ClHg₄IN₂ [P6₃/mmc] was studied in HSE06, where its mixing enthalpy with respect to P63/mmc Hg₂NCl and P63/mmc Hg₂NI equals -2.035 meV/atom.